Formula; Symmetry; System; Method; Remark; Workfunction [eV]
Pd-Sn compound PdSn; P63/mmc; (10-10) surface plane, d_slab = 3.5 Å; r2SCAN; -; 4.51
Pt-Au compound PtAu; P63/mmc; (10-10) surface plane, d_slab = 9.7 Å; MVS; -; 5.17
PtSeTe; C2/m; (010) surface, 9.9 Å film; mBEEF; -; 5.29
iridium platinum germanide (Ir2PtGe4); C2/m; (0 0 1) surface plane, d_slab = 11.3 Å; r2SCAN; -; 4.74
zirconium palladium aluminum antimonide (Zr2Pd2AlSb); I-42d; (1 1 0) surface plane, d_slab = 4.4 Å; PBEsol; -; 3.96
Hf5MnRh4; P4/mmm; (110) surface, 6.8 Å film; PBEsol; -; 4.18
Ba-Cu-Ga compound BaCuGa2; Cmcm; (0 0 1) surface plane, d_slab = 10.6 Å; PBEsol; -; 3.56
MnS2; R-3m; sheet, 1 layer; LDA; -; 5.85
Mg-Ni-Al compound MgNi2Al; Fm-3m; (1 1 0) surface plane, d_slab = 10.3 Å; HISS; -; 4.32
ruthenium bismuth oxide (Ru2BiO6); P-31m; (11-20) surface plane, d_slab = 10.4 Å; BLYP; -; 4.96
iron silicide (Fe8Si); I4/mmm; (1 0 1) surface plane, d_slab = 6.2 Å; HISS; -; 3.87
Ta10Ge7; P-31m; (10-11) surface, 8.4 Å film; r2SCAN+rVV10+SOC; -; 4.08
SrMg6La5; -; (001) film, about 8 Å thick ({110} on the underlying cubic axes); HSE06; -; 3.36
B2CNi2Y; I4/mmm; (1 0 0) surface plane, d_slab = 3.5 Å; r2SCAN; -; 4.29
Ta5Mo3; P4/mmm; (110) surface, 4.5 Å film; PBEsol; -; 4.61
quaternary Heusler CoCrFeGe; F-43m; (1 1 0) surface plane, d_slab = 4.0 Å; PBEsol; doubtful; 4.59